Calculated properties

## Mo3Al in Pm-3n, Ag_Mo
PBEsol on r2SCAN geometries results
remark: not checked against measurements
solution energy of Ag relative to bulk Ag and bulk Mo: 2.36 eV

## amorphous Zr2Al2O7, one Ar atom, at one cell's lowest site, centred 2.23 Å from the nearest atom of the undisturbed glass, closest contact Ar to O 2.58 Å
PBE0-D3(BJ) on r2SCAN+rVV10 geometries results
remark: not checked against measurements; a learned potential made the glass; bonds of the glass change
solution energy E_sol (gas-phase reference, negative = bound): 1.32 eV